Calculated properties

CdSeO4 in Pmn21, (100) surface, 13.1 Å film by LDA -> E_vac − E_VBM 8.16 eV
Al8 Ca3 Y1 in P3m1, No. 156, B_i^{0}, 36-atom cell, from the pure elements by r2SCAN-L (remark: doubtful: it includes the strain energy of another functional's geometry) -> E_f 1.20 eV
CsFeF3 in Pm-3m, neutral H interstitial, 35-atom cell by PBEsol -> electronic density of states near the Fermi level (within about 0.4 eV) 0.647 states/eV per atom, near-EF spin polarization -100 %, net magnetic moment of the simulation cell (spin only) 29 μB, max. atomic spin moment ms 3.554 μB
Au1 Cu2 Sn3 in P-3m1, No. 164, (10-10) surface plane, 7.3 Å film by r2SCAN -> work function Φ 4.31 eV
Cu1 Ge2 Hf1 in P4/nmm, No. 129, (1 0 0) surface plane, 9.4 Å film by LDA (remark: doubtful: it includes the strain energy of another functional's geometry) -> surface energy γ 2.00 J m-2
Ag1 Pd1 Zr4 in P4/mmm, No. 123, (1 1 0) surface plane, 9.3 Å film by PBEsol -> electronic density of states near the Fermi level (within about 0.2 eV) 1.157 states/eV per atom
O7 Sn1 Ti3 in P21/m, No. 11, Ag_Sn, 1 in 4 by r2SCAN+rVV10 -> max. atomic spin moment ms 0.132 μB
Sc1 Te3 in Cmcm, No. 63, isolated sheet, 2 layers by HSE06+D3(BJ) -> electronic density of states near the Fermi level (within about 0.2 eV) 0.174 states/eV per atom
As2 Ga3 In1 P2 in Cm, No. 8, (0 1 0) surface plane, 6.0 Å film by PBEsol -> E_vac − E_CBM 4.86 eV
Fe2 Mn1 Ni3 in C2/m, No. 12, (1 1 0) surface plane, 9.3 Å film by r2SCAN -> work function Φ 3.94 eV
Al1 Rh3 Zn2 in Cmmm, No. 65, V_Al^{0}, 36-atom cell, from the pure elements by r2SCAN -> E_f 4.73 eV
Ba1 O4 S1 in Pnma, No. 62, (0 0 1) surface plane, 10.7 Å film by r2SCAN+D3(BJ) -> surface energy γ 0.53 J m-2
Ti4C3Bi in R-3m, (11-20) surface, 4.7 Å film by MACE-MPA-0 (machine-learned potential) -> surface energy γ 2.30 J m-2
L12 Ni3Ge in Pm-3m, No. 221, As_Ge, 25% As by HSE03 (remark: doubtful: the average over energy may be far from the value at the Fermi level itself, and can even change the other way) -> electronic density of states near the Fermi level (within about 0.4 eV) 0.376 states/eV per atom
Ni5 Sc1 Sn5 Zr4 in R3m, No. 160 by r2SCAN -> a-axis lattice constant 4.324 Å, lattice constant c 53.07 Å
BaBF5 in Pmn21 by HSE06 -> computed widest band gap in the vicinity of the Fermi level 9.835 eV, computed E_gap (HOMO-LUMO) 9.835 eV
Ba3V2O8 in R-3m, As substituting for O (5-fold site), 1 in 16 by AM05 (remark: doubtful: it includes the strain energy of another functional's geometry) -> substitution energy E_sub 6.86 eV
Ir1 Nb1 in P4/mmm, No. 123, Pd_Ir, 1 in 16 by PBEsol -> substitution energy E_sub 0.30 eV
Ca2 Cu1 Pd2 in Fdd2, No. 43, (1 0 0) surface plane, 7.2 Å film by PBEsol -> work function Φ 3.40 eV
Hg2 Mo2 O7 in P2/c, No. 13, Cd_Hg, 1 in 8 by r2SCANh -> computed widest band gap in the vicinity of the Fermi level 2.784 eV, computed E_gap (HOMO-LUMO) 2.784 eV
ordered ZrS1.5Se0.5 in C2/m, No. 12, isolated sheet, 1 layer by HSE06+D3 -> cleaving energy 0.21 J m-2
Mo1 P2 in Cmc21, No. 36, Pd_Mo, 1 in 12 by MACE-MPA-0 (machine-learned potential) -> substitution energy E_sub 2.00 eV
PtPdTe3S, Ni substituting for Pt in a sheet, 1 in 4 by LDA -> substitution energy E_sub 0.41 eV
Ba1 Ir1 Ni1 Zn1 in R3m, No. 160, (11-20) surface plane, 6.4 Å film by MACE-MPA-0 (machine-learned potential) (remark: doubtful: the cells may differ in a second way, such as a distortion that only some of them made, so their differences needn't come from the stated change) -> surface energy γ 0.90 J m-2